Computed values

According to MACE-MPA-0 (machine-learned potential), Co7Ir intermetallic (P-6m2) has an elastic constant C44 of 84.67 GPa, a Poisson's ratio (Hill average) of 0.291, a longitudinal speed of sound in a polycrystal of 5.663 km/s, a transverse speed of sound in a polycrystal of 3.075 km/s and an elastic Debye temperature of 453.4 K.
At the PET-OMAD-S (machine-learned potential) level, AgZn5 (P4/mmm) shows an elastic constant C44 of 13.95 GPa, a Poisson's ratio (Hill average) of 0.421, a longitudinal speed of sound in a polycrystal of 3.845 km/s, a transverse speed of sound in a polycrystal of 1.422 km/s and an elastic Debye temperature of 197.4 K.
At the Stillinger-Weber (force field) level, Hg2Zn3S2Te3 (R3m) shows an elastic constant C44 of 20.89 GPa, a Poisson's ratio (Hill average) of 0.344, a longitudinal speed of sound in a polycrystal of 3.852 km/s, a transverse speed of sound in a polycrystal of 1.879 km/s and an elastic Debye temperature of 210.3 K.
According to PET-OMAD-S (machine-learned potential), Nb8Ga intermetallic (I4/mmm) has an elastic constant C44 of 33.46 GPa and a Poisson's ratio (Hill average) of 0.434.
According to EAM (force field), Mo2Co3 (R-3m) has an elastic constant C44 of 43.30 GPa, a Poisson's ratio (Hill average) of 0.354, a longitudinal speed of sound in a polycrystal of 4.986 km/s, a transverse speed of sound in a polycrystal of 2.372 km/s and an elastic Debye temperature of 335.3 K.
According to PBEsol, Mo5Pt4Mn intermetallic (P4/mmm) has an elastic constant C44 of 178.1 GPa, a Poisson's ratio (Hill average) of 0.285, a longitudinal speed of sound in a polycrystal of 5.736 km/s, a transverse speed of sound in a polycrystal of 3.146 km/s and an elastic Debye temperature of 428.2 K.
According to GFN1-xTB (tight binding), Ir8Ni intermetallic (I4/mmm) has an elastic constant C44 of 65.39 GPa, a Poisson's ratio (Hill average) of 0.317, a longitudinal speed of sound in a polycrystal of 3.649 km/s, a transverse speed of sound in a polycrystal of 1.888 km/s and an elastic Debye temperature of 254.4 K.
At the PET-OMat-S (machine-learned potential) level, Ti3WCoAl5 intermetallic (P4mm) shows an elastic constant C44 of 108.9 GPa, a Poisson's ratio (Hill average) of 0.289, a longitudinal speed of sound in a polycrystal of 6.206 km/s, a transverse speed of sound in a polycrystal of 3.382 km/s and an elastic Debye temperature of 454.1 K.
At the SevenNet-0 (machine-learned potential) level, MgHg7S5Se3 (P3m1) shows an elastic constant C44 of 10.22 GPa, a Poisson's ratio (Hill average) of 0.375, a longitudinal speed of sound in a polycrystal of 3.035 km/s, a transverse speed of sound in a polycrystal of 1.359 km/s and an elastic Debye temperature of 150.3 K.
At the r2SCAN+D3(BJ) level, CSe2 (carbon diselenide) (R-3m) shows an elastic constant C44 of 1.18 GPa.
According to MACE-MPA-0 (machine-learned potential), Mn6CAs2 (P-31m) (under 10 GPa pressure) has an elastic constant C44 of 42.02 GPa, a Poisson's ratio (Hill average) of 0.368, a longitudinal speed of sound in a polycrystal of 5.964 km/s, a transverse speed of sound in a polycrystal of 2.723 km/s and an elastic Debye temperature of 406.3 K.
At the PET-OMat-S (machine-learned potential) level, Cd3Mg5Se4Te4 (R3m) shows an elastic constant C44 of 11.19 GPa, a Poisson's ratio (Hill average) of 0.345, a longitudinal speed of sound in a polycrystal of 3.638 km/s, a transverse speed of sound in a polycrystal of 1.768 km/s and an elastic Debye temperature of 187.3 K.